Simulation summary

With r²SCAN+rVV10 with HSE06 band edges, we obtain for 1L-Bi₂Se₃ supported on Ag (100) (remark: this method failed a lab check: a barrier's change between two contacts, against spectra) an electron barrier of -1.026 eV. With r²SCAN with HSE06 band edges, we obtain for V/Ga₂AsSb (110) (remark: this method failed a lab check: a barrier's change between two contacts on one III–V crystal; this method failed a lab check: a barrier's change between two nitrides or other such compounds on Si or Ge) an electron barrier of 0.03 eV. With r²SCAN+rVV10 with HSE06 band edges, we obtain for the Pd₂Si (10-10) (P-62m)/Ba₂ZnAs₂ (010) (Ibam) contact (remark: this method failed a lab check: a barrier's change between two metals on one substrate) an electron barrier of 0.57 eV and a hole barrier of 0.55 eV. Calculations on Ag(111) on SiO2(111) (α-cristobalite structure) with r²SCAN+rVV10 with HSE06 band edges yield an electron barrier of 2.51 eV. When Ag on SiO2 (amorphous) is measured, the Schottky barrier for electrons is 4.2 eV (typical value). Calculations on amorphous Sr0.9Ta0.1O1.15 on 4H-SiC with r²SCAN with hybrid band edges (remark: a learned potential made the glass; this method failed a lab check: barrier for electrons) yield an electron barrier of -0.235 eV. With r²SCAN with HSE06 band edges, we obtain for Li/CdZnTe₂ (001) (remark: this method failed a lab check: a barrier's change between two contacts on one III–V crystal; this method failed a lab check: a barrier's change between two nitrides or other such compounds on Si or Ge) an electron barrier of -0.37 eV. With r²SCAN+rVV10 with HSE06 band edges, we obtain for the TiAl (101) (P4/mmm)/Bi₂Se₃O₁₀ (110) (C2/c) contact (remark: this method failed a lab check: a barrier's change between two metals on one substrate) an electron barrier of 1.37 eV. With r²SCAN+rVV10 with HSE06 band edges, we obtain for I41/amd YSi2(101) on P21/c Bi2O3(10-1) (remark: this method failed a lab check: a barrier's change between two metals on one substrate) an electron barrier of 0.37 eV. Calculations on the SiTe₂ (10-10) (P-3m1)/ZnSe (110) (F-43m) contact with r²SCAN+rVV10 with HSE06 band edges (remark: this method failed a lab check: a barrier's change between two metals on one substrate) yield an electron barrier of 0.62 eV and a hole barrier of 1.72 eV. With r²SCAN+rVV10 with HSE06 band edges, we obtain for the Bi (01-12) (R-3m)/SiO₂ (101) (I-42d) contact (remark: this method failed a lab check: a barrier's change between two metals on one substrate) an electron barrier of 1.78 eV and a hole barrier of 6.04 eV. With r²SCAN+rVV10 with HSE06 band edges, we obtain for 1L-BiOI supported on Pd (111) (remark: this method failed a lab check: a barrier's change between two contacts, against spectra) an electron barrier of -0.328 eV. Calculations on amorphous Ba₀.₇Al₀.₃O₁.₁₅ deposited on GaN with r²SCAN with hybrid band edges (remark: a learned potential made the glass; this method failed a lab check: barrier for electrons) yield an electron barrier of 1.72 eV.